Calculated properties

## Fe2MnPt (P-6m2)
PET-OMat-S (machine-learned potential) results
elastic modulus C44: 69.70 GPa
highest Gamma-point phonon wavenumber of the calculated cell: 241.0 cm-1
Poisson's ratio (Hill): 0.382
v_L (polycrystal): 6.136 km s⁻¹
transverse acoustic velocity v_T in polycrystalline form: 2.684 km s⁻¹
Debye temperature derived from elastic moduli: 386.4 K

## Ag2SnAs2 (P-3m1)
SevenNet-0 (machine-learned potential) results
elastic modulus C44: 27.23 GPa
highest Gamma-point phonon wavenumber of the calculated cell: 146.9 cm-1
Poisson's ratio (Hill): 0.367
v_L (polycrystal): 3.337 km s⁻¹
transverse acoustic velocity v_T in polycrystalline form: 1.529 km s⁻¹
Debye temperature derived from elastic moduli: 181.5 K